First-principles data

formula  symmetry  method  result
sodium lead plutonium chloride NaPb2PuCl8  P2/m  r2SCAN+U  absolute value of the spin moment μ_S at the Pu site (SOC included) 4.56 μ_B; total spin magnetic moment with spin-orbit coupling 4.85 μB per formula unit
sodium cerium copper telluride Na2CeCu2Te4  C2/m  r2SCAN+rVV10  absolute value of the spin moment μ_S at the Ce site (SOC included) 0.43 μ_B
Mg-Ti-Pt compound Mg4TiPt5  P4/mmm  DFT (r2SCAN)  absolute value of the spin moment μ_S at the Ti site (SOC included) 0.57 μ_B; total spin magnetic moment with spin-orbit coupling 0.78 μB per formula unit
Fe-Pt compound FePt3  I4/mmm  DFT (r2SCAN)  absolute value of the spin moment μ_S at the Fe site (SOC included) 3.47 μ_B; absolute value of the spin moment μ_S at the Pt site (SOC included) 0.28 μ_B; total spin magnetic moment with spin-orbit coupling 4.15 μB per formula unit
Tl2NpI2Br4  C2/m  r2SCAN+rVV10  absolute value of the spin moment μ_S at the Np site (SOC included) 2.84 μ_B
potassium protactinium neptunium nitride K3Pa2NpN6  C2/m  DFT (r2SCAN)  absolute value of the spin moment μ_S at the Np site (SOC included) 1.75 μ_B
Pa2IBr8  C2/m  r2SCAN+rVV10  absolute value of the spin moment μ_S at the Pa site (SOC included) 0.36 μ_B; total spin magnetic moment with spin-orbit coupling 0.80 μB per formula unit
Co-Pt compound Co3Pt  Pmmn  DFT (r2SCAN)  absolute value of the spin moment μ_S at the Co site (SOC included) 2.03 μ_B; absolute value of the spin moment μ_S at the Pt site (SOC included) 0.38 μ_B; total spin magnetic moment with spin-orbit coupling 6.02 μB per formula unit
lanthanum nickel gold nitride La2NiAuN  P4/mmm  DFT (r2SCAN)  absolute value of the spin moment μ_S at the Ni site (SOC included) 0.42 μ_B; total spin magnetic moment with spin-orbit coupling 0.71 μB per formula unit
cesium uranium rhenium oxide Cs2U3ReO12  R-3m  r2SCAN+U  absolute value of the spin moment μ_S at the U site (SOC included) 0.83 μ_B
FeI2F2  Cmmm  r2SCAN+U+rVV10  absolute value of the spin moment μ_S at the Fe site (SOC included) 3.60 μ_B; absolute value of the spin moment μ_S at the I site (SOC included) 0.19 μ_B
Sr3Sc2IrO9  P-3m1  DFT (r2SCAN)  absolute value of the spin moment μ_S at the Ir site (SOC included) 1.06 μ_B
copper tungsten selenide Cu3WSe4  P-43m  DFT (r2SCAN)  absolute value of the spin moment μ_S at the W site (SOC included) 0.46 μ_B; total spin magnetic moment with spin-orbit coupling 0.92 μB per formula unit
sodium silver plutonium chloride NaAg2PuCl6  R-3  r2SCAN+U  absolute value of the spin moment μ_S at the Pu site (SOC included) 4.56 μ_B; total spin magnetic moment with spin-orbit coupling 4.86 μB per formula unit
nickel neptunium oxide NiNp3O10  P-1  r2SCAN+U  absolute value of the spin moment μ_S at the Ni site (SOC included) 1.66 μ_B
RbNpTiO5  C2/c  r2SCAN+U  absolute value of the spin moment μ_S at the Np site (SOC included) 1.69 μ_B; total spin magnetic moment with spin-orbit coupling 1.90 μB per formula unit